Calculated properties

| Compound | Symmetry | System | Method | Remark | Final-state energy for H2S dissociation onto adjacent sites (r2SCAN) [eV] |
|---|---|---|---|---|---|
| MnPd8Cu2 | C2/m, No. 12 | (51-1) face | r2SCAN | on (51−1), S next to Mn and Pd, H to Cu and Pd | -1.68 |
| MnPd5Cd4 | P2/m, No. 10 | (20-1) face | r2SCAN | on (20−1), S next to Mn, H to Mn and Pd | -1.55 |
| Mg2Rh2PtBi | P4/nmm, No. 129 | (001) face | r2SCAN | on (001), S next to Bi, H to Mg and Rh | -0.32 |
| Mg2Pt3Bi | P4/nmm | (001) surface | r2SCAN | on (001), S next to Bi, H to Pt | -0.13 |
| Mg5Pd6Bi | P4/mmm, No. 123 | (001) face | r2SCAN | on (001), S next to Bi and Pd, H to Pd | -0.32 |
| Co2NiSn3 | Cmmm, No. 65 | (001) face | r2SCAN | on the Co2NiSn side of (001), S next to Co, H to Co and Ni | -1.77 |
| Mg5RhPd5Pb | P4/nmm, No. 129 | (001) face | r2SCAN | on (001), S next to Pb, H to Rh | -0.23 |
| Mg5Pt6Tl | P4/nmm, No. 129 | (001) face | r2SCAN | on (001), S next to Tl, H to Pt | -0.37 |
| Mg5Pd6Si | Cmmm, No. 65 | (010) face | r2SCAN | on (010), S next to Mg and Pd, H to Pd | -1.42 |
| MnP-type PdGe | - | (011) face | r2SCAN | on (011), next to Ge | -0.92 |
| NiAs-type NiSb | - | (20-21) face | r2SCAN | on (20−21), S next to Ni and Sb, H to Ni | -0.12 |